Within r²SCAN, CaCu<sub>6</sub>Sn<sub>2</sub> (P4/mmm, #123) is found to have an unscreened intraband plasma energy of 5.61 eV, an unscreened plasma energy (minimum over polarisation directions) of 5.25 eV, a first (lowest) plasmon energy of 13.07 eV, a plasmonic quality factor −ε<sub>1</sub>/ε<sub>2</sub> at 633 nm of 0.55, a solar-weighted absorptance of an optically thick sample of 34 % and a luminous transmittance of a 10 nm thick film of 29 %.
Sr3BiTe4 (I4/mmm) was studied in r2SCAN+rVV10, where its position of the reflectivity dip equals 600 nm and its reflectance at the local minimum of the reflection spectrum equals 10 %.
LiCm(CO<sub>3</sub>)<sub>2</sub> (C2/c, #15) was studied in r²SCAN, where its atomic volume equals 10.8 A^3/atom.
PrNi9Si2 (I41/amd) was studied in r²SCAN, where its ρλ product along the least favorable axis equals 25.3 ×10⁻¹⁶ Ω m².